First-principles data

SevenNet-l3i5 (machine-learned potential) predicts that CdGaBiTe₂Se₂ in #5 has a VRH shear modulus G of 8.06 GPa, a modulus of elasticity (Hill average) of 21.84 GPa, a highest phonon frequency at q = 0 for the cell used in the calculation of 195.6 cm⁻¹, a Poisson's ratio (Voigt–Reuss–Hill average) of 0.354, a polycrystalline longitudinal elastic wave velocity v_l of 2.354 km/s and a polycrystalline transverse sound velocity of 1.118 km/s.

SevenNet-0 (machine-learned potential) gives Al3Ga5Si4O20 in P1 a VRH shear modulus G of 58.22 GPa, a modulus of elasticity (Hill average) of 144.3 GPa, a highest phonon frequency at q = 0 for the cell used in the calculation of 1016 cm⁻¹, a formation energy referenced to the Pnnm phases of Al₂SiO₅ and Ga₂SiO₅ of 1.823 meV atom⁻¹, a Poisson's ratio (Voigt–Reuss–Hill average) of 0.240 and a polycrystalline longitudinal elastic wave velocity v_l of 6.686 km/s.

DFT-PBEsol gives MgHg₂Zn₅Se₈ in #156 a VRH shear modulus G of 21.38 GPa, a modulus of elasticity (Hill average) of 57.07 GPa, a C11 of 85.71 GPa, a C12 of 44.51 GPa and a C13 of 38.64 GPa.

PET-OMat-S (machine-learned potential) gives Ni₅In in #65 a VRH shear modulus G of 64.97 GPa, a modulus of elasticity (Hill average) of 172.8 GPa, a Poisson's ratio (Voigt–Reuss–Hill average) of 0.330, a polycrystalline longitudinal elastic wave velocity v_l of 5.258 km/s, a polycrystalline transverse sound velocity of 2.650 km/s and a θ_D from the mean sound velocity of 384.1 K.

EAM (force field) predicts that Ti₂AgNiAl₂ in #187 has a VRH shear modulus G of 21.85 GPa, a modulus of elasticity (Hill average) of 60.29 GPa, a C11 of 114.7 GPa, a C12 of 70.50 GPa, a C13 of 50.86 GPa and a C33 of 182.7 GPa.

PET-OMat-S (machine-learned potential) predicts that In₂AlGaB₂P₆ in #1 has a VRH shear modulus G of 52.39 GPa, a modulus of elasticity (Hill average) of 130.9 GPa, a highest phonon frequency at q = 0 for the cell used in the calculation of 682.1 cm⁻¹, a formation energy referenced to the Cm phases of InGaBP₃ and InAlBP₃ of -0.326 meV atom⁻¹, a Poisson's ratio (Voigt–Reuss–Hill average) of 0.250 and an estimated Vickers hardness (empirical correlation) of 7.910 GPa.

MACE-MPA-0 (machine-learned potential) predicts that Pb3GeO6 in R-3 has a VRH shear modulus G of 46.31 GPa, a modulus of elasticity (Hill average) of 122.6 GPa, a C11 of 185.7 GPa, a C12 of 92.56 GPa, a C13 of 69.47 GPa and a C33 of 207.5 GPa.

PET-OMat-S (machine-learned potential) gives Co7Ga in Fm-3m a VRH shear modulus G of 74.40 GPa, a modulus of elasticity (Hill average) of 194.4 GPa, a C11 of 221.7 GPa, a C12 of 139.9 GPa, a C44 of 111.0 GPa and a Poisson's ratio (Voigt–Reuss–Hill average) of 0.306.

DFT-PBEsol predicts that In4AlSb5 in I-4m2 has a VRH shear modulus G of 21.52 GPa, a modulus of elasticity (Hill average) of 55.54 GPa, a C11 of 77.44 GPa, a C12 of 21.42 GPa, a C13 of 34.38 GPa and a C33 of 62.27 GPa.

DFT-PBEsol predicts that Zr₃CuAl₃Sn₂ in #189 has a VRH shear modulus G of 60.91 GPa, a modulus of elasticity (Hill average) of 154.9 GPa, a C11 of 176.8 GPa, a C12 of 87.33 GPa, a C13 of 75.32 GPa and a C33 of 188.9 GPa.

DFT-r2SCAN predicts that CsTlZrF₆ in #149 has a VRH shear modulus G of 4.62 GPa, a modulus of elasticity (Hill average) of 12.59 GPa, a Poisson's ratio (Voigt–Reuss–Hill average) of 0.364, a polycrystalline longitudinal elastic wave velocity v_l of 2.261 km/s and a polycrystalline transverse sound velocity of 1.047 km/s.

PET-OMAD-S (machine-learned potential) gives Ta₅MoN₆ in #174 a VRH shear modulus G of 167.9 GPa, a modulus of elasticity (Hill average) of 424.7 GPa, a C11 of 482.6 GPa, a C12 of 230.3 GPa, a C13 of 164.6 GPa and a C33 of 632.2 GPa.

PET-OMat-S (machine-learned potential) predicts that Zn₂BC₂ in #139 has a VRH shear modulus G of 34.38 GPa, a modulus of elasticity (Hill average) of 94.70 GPa, a C11 of 168.8 GPa, a C12 of 116.2 GPa, a C13 of 65.81 GPa and a C33 of 348.2 GPa.

rev-vdW-DF2 gives YBiS₂Se in #10 a VRH shear modulus G of 19.85 GPa, a modulus of elasticity (Hill average) of 50.08 GPa, a highest phonon frequency at q = 0 for the cell used in the calculation of 265.1 cm⁻¹ and a Poisson's ratio (Voigt–Reuss–Hill average) of 0.261.

SevenNet-0 (machine-learned potential) predicts that W₃Ir in #223 has a VRH shear modulus G of 78.40 GPa, a modulus of elasticity (Hill average) of 218.5 GPa, a C11 of 560.0 GPa, a C12 of 232.9 GPa, a C44 of 45.55 GPa and a Poisson's ratio (Voigt–Reuss–Hill average) of 0.394.

PET-OMat-S (machine-learned potential) predicts that TaCuAl in #129 has a VRH shear modulus G of 27.38 GPa, a modulus of elasticity (Hill average) of 76.87 GPa, a C11 of 145.6 GPa, a C12 of 137.6 GPa, a C13 of 105.1 GPa and a C33 of 218.6 GPa.